First-principles data

crystal; space group; theory; E_f [eV atom⁻¹]
SrRb2CsBr5; Immm, orthorhombic; r2SCAN+rVV10; -2.10